Computed values

Calculations on the Te_S defect (site 1 of 3) in a sheet of Pt₂S₃Se (5.56% Te-doped) with r2SCAN meta-GGA (remark: doubtful) yield a VBM depth below vacuum of 6.15 eV.

Calculations on the (010) face of monoclinic KMnCl₃ (potassium manganese chloride) [P2₁/m, #11] (7.8 Å thin film) with HSE06 hybrid DFT (remark: not the ground state) yield a maximum atom-resolved spin moment of 4.529 Bohr magnetons.